{"formula": "anatase TiO2", "sg": "I41/amd", "case": "vacancy of Ti next to interstitial H, charge -3, atom: Ti with 6 O at 1.81 to 2.17 Å, 2.9 Å from the defect", "xc": "r2SCAN ΔSCF", "remark": "such values missed their lab check, which had only other elements", "core-level Ti 2p binding-energy shift (relative to the perfect crystal) [eV]": -0.68, "initial-state part of the Ti 2p shift (relative to the perfect crystal) [eV]": -0.81, "final-state (screening) part of the Ti 2p shift (relative to the perfect crystal) [eV]": 0.13}